{"formula": "O6 Si2 Zr1", "sg": "C222", "case": "at 6 GPa", "xc": "LDA", "remark": "doubtful", "directional harmonic mean hole mass ⟨1/m_h*⟩⁻¹ [m₀]": 1.587}